Simulation summary

CoBiS (Pmn2₁), +1.5% biaxial strain in the (010) plane by r2SCAN meta-GGA => maximum first-shell bond length around cobalt 2.588 Å, strain along the (010) plane normal -1.165 %